Computed values

1. gas-phase dissociation SiF(OMe)3⁺ → Si(OMe)3⁺ + F: ωB97M-V//ωB97X-D3(BJ) (remark: not checked against measurements) dissociation energy D_0 3.05 eV
2. the gas-phase dissociation AlH(SH)⁺ → Al(SH)⁺ + H: ωB97M-V//ωB97X-D3(BJ) (remark: not checked against measurements) dissociation energy D_0 3.18 eV
3. dissociation of gaseous PdO₂⁺ into PdO and O⁺: ωB97M-V//ωB97X-D3(BJ) (remark: not checked against measurements; spin-contaminated) dissociation energy D_0 6.04 eV
4. the gas-phase dissociation TiCl3(acac)⁻ → TiCl2(acac)⁻ + Cl, acac: acetylacetonato: ωB97M-V//ωB97X-D3(BJ) (remark: not checked against measurements; far from the other functionals; a ground state's spin is unsure; spin-contaminated) dissociation energy D_0 3.98 eV
5. unimolecular decomposition AlH₂(NCO)⁻ → NCO + AlH₂⁻ in vacuum: ωB97M-V//ωB97X-D3(BJ) (remark: not checked against measurements) dissociation energy D_0 4.84 eV
6. gas-phase dissociation CoCl2(PMe3)⁺ → CoCl(PMe3)⁺ + Cl: ωB97M-V//ωB97X-D3(BJ) (remark: not checked against measurements) dissociation energy D_0 2.44 eV
7. anion dissociation (PbCl₄⁻ → PbCl₃ + Cl⁻, gas phase): ωB97M-V//ωB97X-D3(BJ) (remark: not checked against measurements) dissociation energy D_0 2.70 eV
8. gas-phase dissociation Rh(acac)(cod)⁺ → Rh(cod) + acac⁺ (rearranged), acac: acetylacetonato, cod: 1,5-cyclooctadiene: ωB97M-V//ωB97X-D3(BJ) (remark: not checked against measurements) dissociation energy D_0 5.74 eV
9. gas-phase dissociation GeH2Et⁻ → GeHEt + H⁻: ωB97M-V//ωB97X-D3(BJ) (remark: not checked against measurements) dissociation energy D_0 3.03 eV
10. anion dissociation (WHF₂⁻ → WHF + F⁻, gas phase): ωB97M-V//ωB97X-D3(BJ) (remark: not checked against measurements; a ground state's spin is unsure) dissociation energy D_0 3.75 eV
11. gas-phase dissociation SiMe2(nBu)⁻ → SiMe2 + nBu⁻: ωB97M-V//ωB97X-D3(BJ) (remark: not checked against measurements) dissociation energy D_0 3.46 eV
12. the gas-phase dissociation NHtBu⁺ (rearranged) → tBu⁺ + NH, parent molecule: tert-butylaminyl radical: ωB97M-V//ωB97X-D3(BJ) (remark: not checked against measurements) dissociation energy D_0 5.00 eV
13. gas-phase dissociation Al(CH2Ph)Cl2⁺ → AlCl2 + CH2Ph⁺: ωB97M-V//ωB97X-D3(BJ) (remark: not checked against measurements) dissociation energy D_0 2.02 eV
14. the gas-phase dissociation W(iPr)F5⁻ → WF5 + iPr⁻: ωB97M-V//ωB97X-D3(BJ) (remark: not checked against measurements) dissociation energy D_0 4.92 eV
15. the gas-phase dissociation FeI2(CO)4⁺ (rearranged) → FeI(CO)4 + I⁺: ωB97M-V//ωB97X-D3(BJ) (remark: not checked against measurements; includes a large, rough spin-orbit shift) dissociation energy D_0 3.87 eV
16. gas-phase dissociation NbCl4(NHMe)⁻ → NbCl3(NHMe)⁻ + Cl: ωB97M-V//ωB97X-D3(BJ) (remark: not checked against measurements) dissociation energy D_0 4.12 eV
17. unimolecular decomposition of isolated Bi(SH)⁺ to SH and Bi⁺: ωB97M-V//ωB97X-D3(BJ) (remark: not checked against measurements; an atom's spin-orbit lowering may be too small) dissociation energy D_0 1.75 eV
18. the gas-phase dissociation P(SiH3)2⁻ → P(SiH3) + SiH3⁻: ωB97M-V//ωB97X-D3(BJ) (remark: not checked against measurements) dissociation energy D_0 3.85 eV
19. anion dissociation (RhH(CO)₂⁻ → Rh(CO)₂ + H⁻, gas phase): ωB97M-V//ωB97X-D3(BJ) (remark: not checked against measurements) dissociation energy D_0 3.24 eV
20. the gas-phase dissociation CHClBrI⁺ (rearranged) → CHClBr⁺ + I: ωB97M-V//ωB97X-D3(BJ) (remark: not checked against measurements) dissociation energy D_0 0.40 eV
21. C₂F⁻ formation by gas-phase elimination of atomic F from C₂F₂⁻, parent molecule: difluoroacetylene: ωB97M-V//ωB97X-D3(BJ) (remark: not checked against measurements) dissociation energy D_0 2.77 eV
22. gas-phase dissociation BCl3(NCMe)⁺ → BCl3 + MeCN⁺, NCMe: acetonitrile: ωB97M-V//ωB97X-D3(BJ) (remark: not checked against measurements) dissociation energy D_0 2.61 eV
23. gas-phase dissociation InCl(NMe3)⁺ → In(NMe3)⁺ + Cl: ωB97M-V//ωB97X-D3(BJ) (remark: not checked against measurements) dissociation energy D_0 1.59 eV
24. gas-phase dissociation SiF2(OSiMe3)⁻ → SiF(OSiMe3)⁻ + F: ωB97M-V//ωB97X-D3(BJ) (remark: not checked against measurements) dissociation energy D_0 6.60 eV
25. the gas-phase dissociation GaH3(py)⁻ → GaH2(py) + H⁻, py: pyridine: ωB97M-V//ωB97X-D3(BJ) (remark: not checked against measurements) dissociation energy D_0 3.31 eV
26. the gas-phase dissociation Fe(CO)3(PH3)⁺ → Fe(CO)2(PH3)⁺ + CO: ωB97M-V//ωB97X-D3(BJ) (remark: not checked against measurements; far from the other functionals; a ground state's spin is unsure) dissociation energy D_0 0.78 eV
27. gas-phase dissociation GeMeCl3⁺ → GeMeCl2 + Cl⁺: ωB97M-V//ωB97X-D3(BJ) (remark: not checked against measurements) dissociation energy D_0 6.28 eV
28. gas-phase dissociation GaBr3(NCMe)⁺ → GaBr2(NCMe) + Br⁺, NCMe: acetonitrile: ωB97M-V//ωB97X-D3(BJ) (remark: not checked against measurements) dissociation energy D_0 6.25 eV
29. the gas-phase dissociation AlCl2(OEt)⁺ → AlCl2 + OEt⁺ (rearranged): ωB97M-V//ωB97X-D3(BJ) (remark: not checked against measurements) dissociation energy D_0 1.12 eV
30. ReI₃⁻ formation by gas-phase elimination of atomic I from ReI₄⁻: ωB97M-V//ωB97X-D3(BJ) (remark: not checked against measurements) dissociation energy D_0 2.56 eV
31. gas-phase dissociation PHEt⁻ → PEt⁻ + H: ωB97M-V//ωB97X-D3(BJ) (remark: not checked against measurements) dissociation energy D_0 3.47 eV
32. anion dissociation (SiH₂BrI⁻ → SiHBrI + H⁻, gas phase): ωB97M-V//ωB97X-D3(BJ) (remark: not checked against measurements) dissociation energy D_0 3.91 eV